Calculated properties

At the HSE06 hybrid DFT level, P2Te3 (Pnma) shows a theoretical minimum direct energy gap of 0.690 eV.

According to DFT-LDA, B1 Ni6 Si2 (#189) (under biaxial strain of +1.6% in the (10$\bar{1}$0) plane) has an electronic density of states near the Fermi level (within about 0.2 eV) of 0.435 states/eV per atom, an elastic strain energy of 4.870 meV per atom and a mean biaxial stress (tension positive) of 4.958 GPa.

According to DFT (PBEsol), wurtzite ZnS (initially wurtzite) has a theoretical band-gap energy of 2.16 eV. As measured, ZnS (P63mc) has a band gap of 3.91 eV (2H, 2 K, gap at Gamma).

According to DFT (PBEsol), A7 Sb has a unit-cell parameter a of 4.311 Å, a lattice constant c of 11.02 Å, a ρ of 6.840 g/cm3, a nearest-neighbor distance averaged over all atoms of 2.922 Å, a distance from antimony to the closest atom in its first coordination shell of 2.922 Å and a distance from antimony to the furthest atom in its first coordination sphere of 3.284 Å. As measured, it has a = 4.309, c = 11.273 Å (298 K) and a density of 6684 kg/m³, or 6.684 g/cm³ (α, 293 K).

According to DFT (PBEsol), Nb1 O4 Ti1 (#65) (with the lattice vectors of TiVO$_4$) has a theoretical band-gap energy of 0.00 eV.

At the AM05 level, Hf1 Ni1 O3 (#148) shows an electron effective mass m* of 2.16 mₑ.

According to RPBE, BaSnO2S (P4/mmm) has an average volume per atom of 19.6 Å^3/atom.

According to PET-OMat-S (machine-learned potential), Al3 As1 Sb2 (#119) has a bulk modulus K of 54 GPa.

According to DFT (PBEsol), Ru7 Ti3 W3 (#160) has a theoretical band-gap energy of 0.00 eV.

At the DFT (PBE) level, monoclinic ZrO$_2$ (#14) (under biaxial strain of +2% in the (001) plane, other dimensions fixed) shows a hole effective mass m$_h$* harmonically averaged over directions of 2.304 mₑ.

At the DFT (PBE) level, Ba1 Mn1 Zn2 (#123) (ferromagnetic order) shows a theoretical band-gap energy of 0.00 eV.

At the DFT-LDA level, Si1 Sn1 (#119) (pressurized to 6 GPa) shows an average volume per atom of 19.6 Å^3/atom.